DFT results

When tetragonal barium peroxide ([100] axis strained by +2%, remaining dimensions unchanged) is calculated with optB88-vdW, the average electron effective mass is 0.58 m_e.
We ran r2SCAN on InGa4AlP6 [P3m1] (on the lattice of InGa4AlAs6) and found that its average electron effective mass is 0.09 m_e.
When ScTaO4 [P21/c] (on the lattice of YTaO4) is calculated with r2SCAN, the average electron effective mass is 0.72 m_e.
We ran LDA on tetragonal yttrium tantalate (YTaO<sub>4</sub>) [I-4m2] (remark: doubtful) and found that its average electron effective mass is 0.47 m_e.
We ran GFN1-xTB (tight binding) on WMoSe4 [P-6m2] (+1.5% biaxial strain in the (0001) plane) and found that its average electron effective mass is 0.97 m_e.
We ran PBEsol on monoclinic Cd<sub>2</sub>Al<sub>3</sub>GaS<sub>8</sub> [C2] ((010) biaxial strain, ε<sub>∥</sub> = +4.5%, ε<sub>⊥</sub> = 0) and found that its average electron effective mass is 0.23 m_e.
We ran PBEsol on scandium aluminate perovskite (-3% uniaxial deformation along [001]) (remark: doubtful: the differences between the cells may be largely numerical noise or rounding) and found that its average electron effective mass is 2.55 m_e.
When MnO2 [P42nm] (at 12 GPa) is calculated with r2SCAN+rVV10, the average electron effective mass is 1.18 m_e.
When γ-germanium nitride [Fd-3m] is calculated with PBE, the average electron effective mass is 0.40 m_e.
When orthorhombic AgTlTeO<sub>3</sub> [Iba2] is calculated with r2SCAN, the average electron effective mass is 0.57 m_e.
We ran PBEsol on monoclinic MgZnW<sub>2</sub>O<sub>8</sub> [P2] (-1.2% uniaxial deformation along [001]) and found that its average electron effective mass is 1.58 m_e.
We ran r2SCAN on monoclinic KLaSiS<sub>4</sub> [P2<sub>1</sub>/m] ((001) biaxial strain, ε = +2.4%) and found that its average electron effective mass is 1.50 m_e.